First-principles data

At the r2SCAN level, orthorhombic WMoIrCo in Pmmm (-1.2% biaxial strain in the (001) plane) shows a mean atomic volume of 13.7 Å³ per atom.

According to PBEsol, tetragonal BaMnGa2Ge in P4/mmm (-1.2% biaxial strain in the (100) plane) has a mean atomic volume of 19.8 Å³ per atom.

At the PBEsol level, Y2C3N6 in C2/m (-1.2% biaxial strain in the (001) plane) shows a static relative permittivity of 11.1.

At the EAM (force field) level, L12 PtPd3 in Pm-3m shows a mean atomic volume of 14.6 Å³ per atom.

At the PBEsol level, tetragonal Sr2YLaIr in P4/mmm shows a basal-plane ρλ of 33.17 10⁻¹⁶ Ω m², a product of resistivity and electron mean free path along the c direction of 27.99 10⁻¹⁶ Ω m², a polycrystalline Poisson's ratio ν (Hill average) of 0.309, a polycrystalline longitudinal elastic wave velocity v_l of 3.368 km/s, a polycrystalline shear wave velocity of 1.771 km/s and a θ_D from elastic constants of 176.6 K.

At the r2SCAN level, orthorhombic Pt2SeS in Fmmm (-2.25% uniaxial strain along [100], other dimensions held) shows a strain energy of 6.194 meV atom⁻¹ and a uniaxial stress (+ tensile, − compressive) of -4.452 GPa.

According to rMS-RPBEl, TiCu2 in P6/mmm has a density of electronic states g(E) within roughly 0.2 eV on either side of the Fermi level of 0.690 states/eV per atom and a ⟨v_F⟩ of 4.082 10⁵ m/s.

At the PBEsol level, rhombohedral Mg3Zn2Se2Te3 in R3m (+3% biaxial strain in the (10-10) plane) shows a lattice parameter a of 4.243 Å, a unit-cell parameter c of 54.94 Å, a mass per unit volume of 4.215 g/cm3, a mean nearest-neighbour distance of 2.613 Å, a minimum distance from Mg to its nearest neighbors of 2.615 Å and a largest Mg–ligand distance in the first coordination shell of 2.848 Å.

According to LDA, titanium(IV) oxide-II in Pbcn (-0.5% biaxial strain in the (001) plane) has a theoretical min. direct gap of 2.652 eV. Experiment gives unstrained TiO2 (anatase, I41/amd) a smallest direct gap of 3.5 eV.

At the DD-RSH-CAM level, orthorhombic ScMoN3 in Ama2 (+4.5% biaxial strain in the (100) plane) shows a theoretical band gap of 2.14 eV.

According to v2-sregTM, B19 VPt in Pmma has a density of electronic states g(E) within roughly 0.2 eV on either side of the Fermi level of 1.004 states/eV per atom and a ⟨v_F⟩ of 3.160 10⁵ m/s.

At the LDA level, tetragonal Cd3MgSe4 in I-42m shows a mean atomic volume of 27.1 Å³ per atom.

According to LDA, trigonal MgCd2S3 in P3m1 (-1% biaxial strain in the (0001) plane) has a mean atomic volume of 23.0 Å³ per atom.

According to Stillinger-Weber (force field), triclinic Cd2Zn4SeS5 in P1 (+3% uniaxial strain along [001]) has a strain energy of 5.455 meV atom⁻¹ and a uniaxial stress (+ tensile, − compressive) of 2.724 GPa.

According to PET-OMat-S (machine-learned potential), tetragonal Ni2Ag2Zn in I4/mmm has a Hill-averaged shear modulus G_H of 42.53 GPa, a polycrystalline Young's modulus (Hill) of 114.3 GPa, a c11 of 168.2 GPa, a c12 of 86.87 GPa, a c13 of 112.5 GPa and a c33 of 140.8 GPa.

According to WC, monoclinic K2LaBiS4 in P2/m has a theoretical band gap of 2.03 eV.